First-principles data

Formula	Space group	Method	Result
Cd2 O3 Zn1	Imm2	DFT-HSE06	Nv*K* (electrons, HSE06) 0.9; effective mass m* of electrons along the axis of smallest mass from the HSE06 hybrid functional 0.18 m_0; me* (HSE06, heaviest direction) 0.19 m_0; assured electron complexity factor (HSE06) 0.9; assured conduction-band density of states effective mass at the HSE06 level 0.18 m_0; larger of the average electron and hole effective masses in HSE06 1.682 m_0
Al2 Ni4 Ti3	I4/mmm	DFT-r2SCAN	magnetic moment 0.00 Bohr magnetons per atom